First-principles data

Calculations on a sheet of MnS2 (R-3m) (1 layer) with DFT-HSE06 yield an ionization potential of 5.98 eV.

Calculations on an atomically thin sheet of InGa₂Te₃ (Cm) (2 layers) with HSEsol+SOC yield an ionization potential of 5.29 eV.